Calculated properties

The initial uptake of trimethylaluminium after the inhibitor acetic acid (100 Pa; a full layer wherever it stays) on pristine W(110) compared to a-SiO₂ with a surface OH density of 4.1 per nm² (precursor pressure of 10 Pa) was studied in transition-state theory on rev-vdW-DF2//r2SCAN+rVV10 (no better than guessing on published processes) (remark: this method missed its lab check on sticking probabilities; first steps on ideal surfaces, not a film's selectivity; one patch of a glass that a learned potential made; the limits are for a further step that takes 1 s or no time; the slab has a lower form; this approach missed its lab check on selectivity; uptake on SiO2 may be too low; uptake on W(110) is rough), where its minimum log10 ratio of the uptake rate on W(110) to that on SiO₂ at 150 °C equals -23.1 and its upper bound of log_10(r_W(110)/r_SiO₂), r = uptake rate, at 150 °C equals -19.3.